1. In3Ga2AlN6 (P2), P substituting for N (next to 2 Ga and 2 In), 1 in 12: HSE06 calculated widest band gap in the vicinity of the Fermi level 1.292 eV, calculated occupied-unoccupied gap 1.292 eV